{"formula": "amorphous InGaZnO4 of low density (4.75 g/cm³)", "case": "O atom (neighbours Zn at 1.88 Å (which has 3 O), Zn at 1.94 Å (4 O), In at 2.12 Å (4 O); 2.99 Å from the defect) at an O vacancy (charge +1; the missing O was bonded to 3 In; nearest metals In at 2.2 Å, In at 2.3 Å, In at 3.0 Å, Zn at 3.2 Å and In at 3.7 Å)", "xc": "HSE06 on r2SCAN geometries", "remark": "a learned potential made the glass; this form is never the stable one in HSE06", "s-orbital spin population in the atom's PAW sphere [electrons]": 0.009, "p spin population ρp inside the atom's PAW sphere [electrons]": 0.035}